r²SCAN gives ZnNi3La2P4 (P-4m2) an unscreened Drude plasma energy of 2.92 eV, a minimum unscreened ħω_p over polarizations of 2.58 eV, a lowest volume plasmon energy E_p of 16.46 eV, a solar absorptance of an opaque sample of 50 %, a T_lum (film thickness 10 nm) of 28 % and a width of the hyperbolic region of 0.00 eV. r²SCAN predicts that AlBaSi (P-6m2) has a volume-normalized absorption cross section of a small nanosphere in water (400–700 nm) of 11 μm²/μm³ and a volume-normalized absorption cross section of a small nanosphere in water (700–1350 nm) of 8.3 μm²/μm³. r²SCAN gives SnPd2Ca2 (Fdd2) (remark: metallic, and in good metals electrons carry most of the heat) a ratio of bulk to shear moduli (K/G) of 2.60, a longitudinal wave velocity of 3.93 km/s, a shear wave velocity of 1.98 km/s, an average acoustic velocity of 2.22 km/s, a Debye temperature of 232 K and a glass limit of κ_lat of 0.54 W m-1 K-1. r2SCAN+rVV10 gives RbAg2BiCl6 (R3) a volume of 27.8 Å3/atom. r²SCAN gives Y5Mg13Cu5 (Cmcm) a Fermi-level density of states of 0.54 per eV per atom. HSE predicts that Ca2O2F2 (C2/m) has a calculated band gap of 4.92 eV. r²SCAN predicts that Au5Ca2Si2 (P4/mmm) has a K_0 of 91 GPa. r²SCAN gives V5B2P (I4/mcm) a reflectance at a wavelength of 450 nm of 51 %, a reflectance at a wavelength of 550 nm of 54 %, a reflectance at a wavelength of 633 nm of 54 % and a reflectance at a wavelength of 650 nm of 54 %. r2SCAN+rVV10 gives C7H14NNaO9P2 (P-1) a valence-band separation E_v1 − E_v2 of 0.01 eV. r²SCAN gives PdTiZr (I4mm) a Zr 4d partial density of states at the Fermi level per eV per Zr atom of 0.80, a Ti 3d partial density of states at the Fermi level per eV per Ti atom of 0.92 and a Pd 4d partial density of states at the Fermi level per eV per Pd atom of 0.29. r²SCAN gives K3In(IO3)6 (P-1) an In-site V_zz of 4.10 ×10²¹ V/m², a η of the EFG at In of 0.82, an absolute value of the nuclear quadrupole coupling constant of indium of 76.5 MHz and a max. NQR freq. (In) of 12.0 MHz. r²SCAN gives PtNi2Mg8 (C2/m) a Ni 3d partial density of states at the Fermi level per eV per Ni atom of 0.43 and a Pt 5d partial density of states at the Fermi level per eV per Pt atom of 0.14.